Computed values

the Ge adatom defect in free-standing monolayer WS2 (2H phase) was studied in rev-vdW-DF2, where its ground-state charge for electron chemical potential at midgap equals 0.00 e.
Within dielectric-dependent range-separated hybrid r²SCAN, an adatom of Pt on free-standing monolayer 2H-MoSe2 is found to have a ground-state charge for electron chemical potential at midgap of 0.00 e, a maximum stable defect charge q_max of 1 e and a minimum stable charge state of -1 e.
Within rev-vdW-DF2, substitutional defect Ru_Mo in an unsupported 2H-MoS2 sheet one monolayer thick is found to have a ground-state charge for electron chemical potential at midgap of 0.00 e.
Within r²SCAN+rVV10, an adatom of Ag on free-standing monolayer 2H-WSe2 is found to have a ground-state charge for electron chemical potential at midgap of 0.00 e.